DFT results

A (01-11) slab of trigonal VTiBa2S6 (space group P-3m1, no. 164) was studied in r²SCAN (remark: may be polar), where its E_surf equals 0.52 J/m².
hexagonal Fe3Ta2Ge (space group P63/mmc, no. 194) was studied in r²SCAN, where its D_calc equals 12.22 g/cc, its formation energy with respect to competing phases equals -39 meV/atom, its E_coh equals 5.87 eV per atom and its density of states at the Fermi level equals 0.88 per eV per atom.
Within r2SCAN, for its lowest face, Nb7B4C4 (space group Immm) is found to have a surface energy of 1.54 J/m² and a work function of 3.15 eV.
alpha-germanium(II) telluride was studied in r2SCANh, where its formation enthalpy equals -0.02 eV per atom. Experimentally, it has a formation enthalpy of -7.8 kcal/mol (298 K).
The (100) surface of Sr2Pd2In (space group C2/c) was studied in r²SCAN, where its work function equals 2.70 eV.
Within r²SCAN, a (11-22) slab of beta-niobium hemicarbide is found to have a work function of 3.68 eV.
ThGa2 (space group I41/amd) was studied in PBEsol, where its elastic shear modulus equals 71 GPa and its Young's modulus equals 174 GPa.
monoclinic GdS2H (space group P21/c, no. 14) was studied in r2SCAN+rVV10, where its bulk modulus equals 56 GPa.
Within r²SCAN, a (201) slab of tetragonal SnAl2La2 (space group P4/mbm, no. 127) is found to have a work function of 3.44 eV.
tetragonal HgAg2SiSe4 (space group I-4, no. 82) was studied in r²SCAN, where its formation enthalpy equals -0.32 eV per atom.
Within r²SCAN, Zr3Cu4Ge4 (space group Immm) is found to have a formation enthalpy of -0.52 eV per atom.
LiAlSiO4 (space group I-4) was studied in r²SCAN, where its magnetization M equals 0.00 Bohr magnetons per atom.
Within r2SCAN+rVV10, the (110) surface of MgHg2Te3 (space group Cc) is found to have an E_surf of 0.39 J/m².
Within r2SCAN+rVV10, monoclinic IrSr3O6 (space group P21/c, no. 14) is found to have a D_calc of 6.30 g/cc, a formation energy with respect to competing phases of 19 meV/atom and an E_coh of 5.40 eV per atom.
A (40-41) slab of rhombohedral Cd5Bi3O12 (space group R-3, no. 148) was studied in r²SCAN, where its E_surf equals 0.72 J/m².
orthorhombic dicalcium lead tetraoxide (Ca2PbO4) (space group Pbam, no. 55) was studied in r²SCAN, where its formation enthalpy equals -2.36 eV per atom.
trigonal Fe4MnTi (space group P-3m1, no. 164) was studied in r²SCAN, where its elastic shear modulus equals 56 GPa and its Young's modulus equals 145 GPa.
Within vdW-DF3-opt2, a (110) slab of fcc strontium is found to have an E_surf of 0.50 J/m².
Within r2SCAN+rVV10, a (001) slab of monoclinic BiGdBr6 (space group C2, no. 5) is found to have a CO adsorption energy with the functional used in this calculation of -0.088 eV and a CO bond length after adsorption of 1.127 angstrom.
chalcopyrite copper aluminium disulphide was studied in the study of doping limits (r2SCAN, against HSE06's band edges), where its upper limit of the Fermi level under n-type doping, measured down from the CBM equals 1.475 eV and its p-type doping limit relative to the valence band maximum equals -0.28 eV.
triclinic AlSb2Te2Br4 (space group P-1, no. 2) was studied in r2SCAN+rVV10, where its D_calc equals 4.66 g/cc, its formation energy with respect to competing phases equals 1 meV/atom and its E_coh equals 2.97 eV per atom.
Sc4SbTe3 (space group I4/mmm) was studied in r²SCAN, where its formation enthalpy equals -1.25 eV per atom.
Within HSE06, tetragonal Fe8CoZn3O16 (space group P-4m2, no. 115) is found to have a calculated bandgap of 2.63 eV.
monoclinic MnSi17N24 (space group Pm, no. 6) was studied in r²SCAN, where its bulk modulus equals 247 GPa.
Within r2SCAN+rVV10, monoclinic InBi4S7 (space group Cm, no. 8) is found to have an elastic shear modulus of 13 GPa and a Young's modulus of 34 GPa.
Within r²SCAN, a (102) slab of orthorhombic PdNbB (space group Pnma, no. 62) is found to have an E_surf of 2.53 J/m².
NaPO3 (space group P-1) was studied in HSE06, where its calculated bandgap equals 7.18 eV.
Within r2SCAN+rVV10, the (201) surface of Sc4Sb3S (space group Cmmm) is found to have a work function of 3.91 eV.
Within r²SCAN, cubic In5CaO8 (space group P4332, no. 212) is found to have a mean atomic volume of 14.1 Å³ per atom.
Within r²SCAN, cotunnite hafnium(IV) oxide (space group Pnma, no. 62) is found to have a magnetization M of 0.00 Bohr magnetons per atom.
orthorhombic Mn2Sr2O5 (space group Pbam, no. 55) was studied in r2SCAN+U, where its formation enthalpy equals -2.61 eV per atom.
A (3-2-12) slab of rhombohedral Pd4Y3 (space group R-3, no. 148) was studied in r²SCAN, where its E_surf equals 1.26 J/m².